Simulation summary

La$_2$O$_2$S (0001) covered by YH$_2$ (111), lattice match 3 by r2SCAN+rVV10 with HSE06 band edges (remark: this method failed a lab check: a barrier's change between two metals on one substrate) => electron injection barrier 0.668 eV, hole injection barrier 3.42 eV
I4/mmm Ba2ZnN2(001) on Pm-3m BaSnO3(100) by r2SCAN+rVV10 => ideal work of separation 3.25 J/m^2, closest atomic contact across the interface 2.14 angstrom, interface dipole potential -2.83 eV